rhombohedral La8As4PSe3 in R-3m, No. 166, yttrium-on-lanthanum substitution (Y_La) (next to 3 As and 3 Se), 1 in 16
functional: PBEsol
substitutional energy: 0.16 eV

FeCoPt in I4mm, (110) surface, 9.5 Å film
functional: HSEsol
theoretical energy gap: 0.00 eV

MgAl2O4 in Cmcm, Ge substituting for O (next to 3 Al), 1 in 24
functional: PBE0
theoretical max. energy gap near EF: 3.181 eV
theoretical ε(lowest unoccupied) − ε(highest occupied): 2.494 eV

tetragonal YTi2Ir2(100) slab in I4/mmm, No. 139, 6.3 Å film
functional: HSE06
remark: doubtful: it includes the strain energy of another functional's geometry
surface energy σ: 1.90 J m⁻²